DFT results

When barium cobalt iron oxide (Ba₃CoFeO₇) [I4mm, #107] is calculated with r²SCAN (remark: the magnetic order is undecided), the magnetization M is 0.58 μB per atom.
When magnesium zinc sulfide (Mg₄ZnS₅) [R-3m, #166] is calculated with r²SCAN+rVV10, the crystal density is 3.12 g/cc, the energy relative to the most stable decomposition products is 64 meV/atom and the cohesive energy (E_coh) is 3.92 eV atom⁻¹.
We ran r²SCAN+rVV10 on manganese tungsten oxide (Mn₂WO₆) [P-31c, #163] and found that its crystal density is 6.80 g/cc, its energy relative to the most stable decomposition products is 45 meV/atom and its cohesive energy (E_coh) is 5.81 eV atom⁻¹.
When zirconium iron silicide (Zr₂Fe₃Si₄) [Cmce, #64] is calculated with r²SCAN, the crystal density is 6.19 g/cc, the energy relative to the most stable decomposition products is 37 meV/atom, the cohesive energy (E_coh) is 5.45 eV atom⁻¹ and the DOS at E_F is 0.50 per eV per atom.